Computed values

[DFT-r2SCAN] Ti2CSe2 (P-3m1): B0 = 44 GPa
[DFT-r2SCAN] TaMnSb (F-43m): B0 = 142 GPa
[r2SCAN+U] Mn2ScTaO6 (P1): B0 = 139 GPa
[DFT-r2SCAN] Ti4MoB2HTe (P4/mbm): B0 = 164 GPa
[DFT-r2SCAN] AlB2-type YB2: B0 = 167 GPa
[DFT-r2SCAN] Ge6Si3P4S12 (P-43m): B0 = 11 GPa
[DFT-r2SCAN] Hf2RePt (Fm-3m): B0 = 207 GPa
[DFT-r2SCAN] Ba2In2Ta2O9 (P-3m1): B0 = 168 GPa